WMo7(P2O7)8 (P-1, triclinic) | r²SCAN+U | calculated density 3.58 g/cm³ | energy relative to competing phases 8 meV per atom
HeV54 (P-4m2, tetragonal), nonmagnetic calculation | r2SCAN | calculated density 6.33 g/cm³ | energy of cohesion 4.53 eV atom⁻¹ | DOS at the Fermi level 1.497 per eV per atom
CdGa2GeN4 (I-42m, tetragonal) | r2SCAN | calculated density 6.48 g/cm³ | energy relative to competing phases 47 meV per atom | energy of cohesion 4.06 eV atom⁻¹
MnFeSn4 (I422, tetragonal) | r2SCAN | calculated density 8.08 g/cm³ | energy of cohesion 3.39 eV atom⁻¹ | DOS at the Fermi level 0.47 per eV per atom
Cu3Au2 (P4/m, tetragonal) | r2SCAN | calculated density 13.90 g/cm³ | energy relative to competing phases 8 meV per atom | energy of cohesion 3.75 eV atom⁻¹ | DOS at the Fermi level 0.27 per eV per atom
Fe7Ga (Im-3m, cubic) | r2SCAN | calculated density 8.04 g/cm³ | energy relative to competing phases -5 meV per atom | energy of cohesion 4.51 eV atom⁻¹ | DOS at the Fermi level 0.39 per eV per atom
HfPd6Ge (P4/mmm, tetragonal) | r2SCAN | calculated density 12.06 g/cm³ | energy relative to competing phases 46 meV per atom | energy of cohesion 4.97 eV atom⁻¹ | DOS at the Fermi level 0.19 per eV per atom
NbNi4As2 (P42/mnm, tetragonal) | r2SCAN | calculated density 8.93 g/cm³ | energy relative to competing phases 24 meV per atom | energy of cohesion 4.74 eV atom⁻¹ | DOS at the Fermi level 0.74 per eV per atom